DFT results

Within DD-RSH-CAM, the Pt$_\text{Al}$ defect in alpha-Al$_2$O$_3$ is found to have a distance from the Pt atom to its nearest neighbour, Al (charge -5) of 2.25 Å and a displacement of the Pt atom from the lattice site (charge -5) of 1.13 Å.